Task: estimate the GGA-PBE result for CoPdGe2 in P21.
Answer: enthalpy of formation -0.2 eV atom⁻¹

Task: estimate the rev-vdW-DF2 result for ZnGeO2 in P4mm.
Answer: enthalpy of formation -1.1 eV atom⁻¹

Task: estimate the GGA-PBE result for ordered Sn0.75Ge0.25O2 in Pmm2.
Answer: enthalpy of formation -1.6 eV atom⁻¹

Q: What does PBE+U give for KFeSn3O8 in Cm?
A: The enthalpy of formation is -2.0 eV atom⁻¹.